Computed values

PdF4 (space group Fdd2); r2SCAN+D3(BJ)-ATM (remark: without LO-TO splitting); highest optical phonon frequency at Γ 669 cm-1
ordered Cd0.5Hg0.5O (space group R-3m); r2SCAN meta-GGA (remark: without LO-TO splitting); highest optical phonon frequency at Γ 649 cm-1